| Crystal | Space group | System | Functional | Remark | Result |
|---|---|---|---|---|---|
| orthorhombic ZrTa3Al2 intermetallic | No. 42 | on the lattice of ZrTa3Ga2 | DFT-r2SCAN | - | mean nearest-neighbor separation 2.682 Å; ⟨d_NN⟩ (Al site, 10-fold coordination) 2.706 Å |
| hexagonal Sb3Te3O | No. 176 | - | DFT-PBEsol | - | volume 29.5 Å^3/atom |
| Ba2ScNbO6 | Amm2 | -1.5% biaxial strain in the (010) plane | DFT-PBEsol | doubtful | reciprocal of the direction-averaged inverse hole effective mass 0.823 mₑ |
| rhombohedral Hf2PtSe6 (hafnium platinum selenide) | No. 148 | - | PBEsol0 | - | theoretical direct band gap 2.335 eV |